Simulation summary

DFT-LDA predicts that monoclinic Ta2O5 (No. 8) has an a of 12.57 Å, a b of 6.909 Å, a unit-cell parameter c of 7.123 Å, a crystal density of 8.383 g/cm³, an average nearest-neighbor distance of 1.932 Å and a cell angle beta (conventional cell) of 121.9 degrees. Experimentally, Ta2O5 (orthorhombic) has a density of 8 g/cm³.
DFT (PBE) predicts that hexagonal YCo3Pd2 (No. 182) has an a of 4.842 Å and a unit-cell parameter c of 8.968 Å.
r2SCAN meta-GGA predicts that LiScAuSn (F-43m) has an a of 6.663 Å, a crystal density of 8.254 g/cm³ and an average nearest-neighbor distance of 2.885 Å.
DFT (PBE) predicts that monoclinic PtNi3Si4 (No. 6) (-1.5% uniaxial strain along [010]) has an a of 5.305 Å, a b of 3.385 Å, a unit-cell parameter c of 5.795 Å, a crystal density of 7.716 g/cm³, an average nearest-neighbor distance of 2.322 Å and a shortest center-to-vertex distance in the Pt coordination polyhedron of 2.387 Å.
DFT (PBEsol) predicts that rhombohedral LiBiSn2O6 (No. 146) (at 8 GPa) has an a of 5.480 Å, a unit-cell parameter c of 13.69 Å, a crystal density of 7.686 g/cm³, an average nearest-neighbor distance of 2.066 Å, a shortest center-to-vertex distance in the O coordination polyhedron of 2.009 Å and a longest O–neighbour distance in the first coordination sphere of 2.409 Å.
DFT (PBE) predicts that Cd3Zn2O5 (R-3m) (+2% uniaxial strain along [0001]) has an a of 3.216 Å, a unit-cell parameter c of 40.92 Å, a crystal density of 7.447 g/cm³, an average nearest-neighbor distance of 2.271 Å, a shortest center-to-vertex distance in the Cd coordination polyhedron of 2.361 Å and a longest Cd–neighbour distance in the first coordination sphere of 2.379 Å.
PBE+U gives cubic Gd6Cd8Zn15 (No. 225) an a of 13.35 Å.
DFT (PBE) gives tetragonal SrAl4 (No. 139) (+3% uniaxial strain along [001]) an a of 4.421 Å, a unit-cell parameter c of 11.60 Å, a crystal density of 2.865 g/cm³, an average nearest-neighbor distance of 2.835 Å, a shortest center-to-vertex distance in the Al coordination polyhedron of 2.683 Å and a longest Al–neighbour distance in the first coordination sphere of 2.704 Å. When unstrained SrAl4 (BaAl4 type (D1_3), I4/mmm) is measured, a = 4.46 Å (X-ray diffraction). When unstrained SrAl4 (I4/mmm) is measured, the density is 2.948 g/cm³ (X-ray density).
r2SCAN meta-GGA predicts that antifluorite Mg2Sn (No. 225) has an a of 6.751 Å, a crystal density of 3.613 g/cm³, an average nearest-neighbor distance of 2.923 Å, a shortest center-to-vertex distance in the Mg coordination polyhedron of 2.923 Å and a longest Mg–neighbour distance in the first coordination sphere of 2.923 Å. In experiments on it, a = 6.76 Å (cF12) and the density is 3.6 g/cm³ (antifluorite).
r2SCAN meta-GGA gives tetragonal In2AlSb3 (No. 119) (+0.5% biaxial strain in the (001) plane) an a of 4.570 Å, a unit-cell parameter c of 19.17 Å, a crystal density of 5.159 g/cm³, an average nearest-neighbor distance of 2.768 Å, a shortest center-to-vertex distance in the Al coordination polyhedron of 2.711 Å and a longest Al–neighbour distance in the first coordination sphere of 2.711 Å.
DFT (PBE) gives Bi4Ti3O12 (C2/m) an a of 5.548 Å, a b of 5.449 Å, a unit-cell parameter c of 16.99 Å, a crystal density of 7.620 g/cm³, an average nearest-neighbor distance of 2.000 Å and a cell angle beta (conventional cell) of 96.22 degrees. Measurements on Bi4Ti3O12 (orthorhombic, Aea2) find a density of 7.85 g/cm³.
DFT (PBEsol) gives tetragonal ZnO (No. 136) (+3% biaxial strain in the (001) plane) an a of 5.693 Å, a unit-cell parameter c of 3.151 Å, a crystal density of 5.292 g/cm³, an average nearest-neighbor distance of 1.958 Å, a shortest center-to-vertex distance in the Zn coordination polyhedron of 1.958 Å and a longest Zn–neighbour distance in the first coordination sphere of 2.025 Å. Experimentally, unstrained ZnO (P63mc) has a density of 5.61 g/cm³ (theoretical density).